| Compound | Theory | Remark | Result |
|---|---|---|---|
| *CCHCHCHCCHCH2CO + *O → *CCHCHCHCCCH2CO + *OH on Rh(211) | harmonic transition-state theory on RPBE//rev-vdW-DF2 | - | common logarithm of the rate constant of the forward reaction in s⁻¹ per site, at 200 °C and unit coverages -0.8; common logarithm of the rate constant of the forward reaction in s⁻¹ per site, at 300 °C and unit coverages 1.8; common logarithm of the rate constant of the forward reaction in s⁻¹ per site, at 400 °C and unit coverages 3.6; 300 °C reverse rate constant per site at unit coverages, log10(k/s⁻¹) -0.2 |
| dissociation of adsorbed SiClF into SiCl* and F* on Si-terminated NbSi2(10-12) | harmonic transition-state theory on rev-vdW-DF2 | this method missed its lab check on barriers; the surface itself rearranges | base-10 logarithm of the forward reaction rate constant in s⁻¹ at 200 °C 7.8; base-10 logarithm of the forward reaction rate constant in s⁻¹ at 300 °C 8.6; base-10 logarithm of the forward reaction rate constant in s⁻¹ at 400 °C 9.1; 300 °C reverse rate constant per site at unit coverages, log10(k/s⁻¹) 5.8 |
| the reaction HCN* → CH* + N* on Co(0001) | harmonic transition-state theory on optB88-vdW//rev-vdW-DF2 | the same calculation in rev-vdW-DF2 missed its lab check on barriers | base-10 logarithm of the forward reaction rate constant in s⁻¹ at 200 °C 0.4; base-10 logarithm of the forward reaction rate constant in s⁻¹ at 300 °C 2.6; base-10 logarithm of the forward reaction rate constant in s⁻¹ at 400 °C 4.1; 300 °C reverse rate constant per site at unit coverages, log10(k/s⁻¹) 2.0; log10 of the fraction of gas-phase collisions with the surface that lead to reaction at 300 °C -0.1 |
| the reaction CH2C* → CH2* + C* on Al/Sc-terminated Al3Sc(111) | harmonic transition-state theory on RPBE//rev-vdW-DF2 | - | base-10 logarithm of the forward reaction rate constant in s⁻¹ at 200 °C -6.7; base-10 logarithm of the forward reaction rate constant in s⁻¹ at 300 °C -3.2; base-10 logarithm of the forward reaction rate constant in s⁻¹ at 400 °C -0.8 |
| the reaction cyclo[CCHCHCHCH]* → CHCHCHCHC* on Si-terminated C54-TiSi2(111) | harmonic transition-state theory on r2SCAN+rVV10//rev-vdW-DF2 | the same calculation in rev-vdW-DF2 missed its lab check on barriers; the surface itself rearranges | base-10 logarithm of the forward reaction rate constant in s⁻¹ at 200 °C -1.0; base-10 logarithm of the forward reaction rate constant in s⁻¹ at 300 °C 1.6; base-10 logarithm of the forward reaction rate constant in s⁻¹ at 400 °C 3.4; log10 of the reverse rate constant in s⁻¹ at 300 °C 0.0 |
| the reaction CHOH* → CH* + OH* on Pt(111) | harmonic transition-state theory on rev-vdW-DF2 | this method missed its lab check on barriers | base-10 logarithm of the forward reaction rate constant in s⁻¹ at 200 °C 1.9; base-10 logarithm of the forward reaction rate constant in s⁻¹ at 300 °C 3.9; base-10 logarithm of the forward reaction rate constant in s⁻¹ at 400 °C 5.3; 300 °C reverse rate constant per site at unit coverages, log10(k/s⁻¹) 5.7 |
| MoO2(NH3)* decomposition to MoO(NH3)* + O* over Mo/N-terminated β-Mo2N(001) | harmonic transition-state theory on r2SCAN+rVV10//rev-vdW-DF2 | the same calculation in rev-vdW-DF2 missed its lab check on barriers | base-10 logarithm of the forward reaction rate constant in s⁻¹ at 200 °C -4.1; base-10 logarithm of the forward reaction rate constant in s⁻¹ at 300 °C -1.2; base-10 logarithm of the forward reaction rate constant in s⁻¹ at 400 °C 0.8; 300 °C reverse rate constant per site at unit coverages, log10(k/s⁻¹) 10.6 |
| the reaction BN* → B* + N* on Ni/Si-terminated NiSi(111) | harmonic transition-state theory on rev-vdW-DF2 | this method missed its lab check on barriers; the barrier may be far too high, as the path may not begin at the reactant's lowest pose | base-10 logarithm of the forward reaction rate constant in s⁻¹ at 200 °C -3.0; base-10 logarithm of the forward reaction rate constant in s⁻¹ at 300 °C -0.1; base-10 logarithm of the forward reaction rate constant in s⁻¹ at 400 °C 1.9 |